When Dy₃PbC (#221) is calculated with r2SCAN meta-GGA, the energy of formation is -0.72 eV/atom.
When Ce₄CmO₁₀ (#139) is calculated with r2SCAN meta-GGA, the energy of formation is -3.58 eV/atom.
When Na₄Mg(SCN)₆ (#163) is calculated with r2SCAN meta-GGA, the mean electron mass is 3.80 m_e.
When SrPd4Zn6 (P-6m2) is calculated with r2SCAN meta-GGA, the absorption of a small sphere in water (400 to 700 nm) is 28 μm²/μm³ and the absorption of a small sphere in water (700 to 1350 nm) is 1.9 μm²/μm³.
We ran r2SCAN meta-GGA on Y6Ag5In (Cmmm) and found that its shear modulus is 29.6 GPa, its Young's modulus is 77.8 GPa, its Poisson ratio is 0.32, its density is 6.75 g/cm³, its hydrostatic bulk modulus is 70.2 GPa and its universal anisotropy index is 0.35.
When FeCoPt₂ (#123) is calculated with r2SCAN meta-GGA, the interband ε2 (0.5 eV) is 9.2, the interband ε2 (0.75 eV) is 15, the interband ε2 (1 eV) is 17, the interband ε2 (1.25 eV) is 30, the interband ε2 (1.5 eV) is 33 and the interband ε2 (2 eV) is 31.
When RbTlBiBr₆ (#149) is calculated with r²SCAN+rVV10, the hole mass (in the ab plane) is 12 m_e.
When Mg₅In₂Si₂ (#64) is calculated with r2SCAN meta-GGA, the interband ε2 (0.5 eV) is 58, the interband ε2 (0.75 eV) is 51, the interband ε2 (1 eV) is 42, the interband ε2 (1.25 eV) is 49, the interband ε2 (1.5 eV) is 45 and the interband ε2 (2 eV) is 25.
We ran r²SCAN+rVV10 on ordered TiTe₀.₅Se₁.₅ (#6) and found that its states at the Fermi level is 0.24 per eV per atom.
We ran r2SCAN meta-GGA on MgTiMoO₆ (#102) and found that its mean Bader basin volume (Mg) is 4.6 Å³, its mean Bader basin volume (Ti) is 6.8 Å³, its mean Bader basin volume (Mo) is 8.4 Å³ and its mean Bader basin volume (O) is 12.8 Å³.
When Ti₂IrPtCu₂In₂ (#115) is calculated with r2SCAN meta-GGA, the resistivity times mean free path along worst axis is 18.2 ×10⁻¹⁶ Ω m².
When TiVAl₂ (#123) is calculated with r2SCAN meta-GGA, the permittivity at 633 nm (ε1) is 2.4 and the permittivity at 633 nm (ε2) is 22.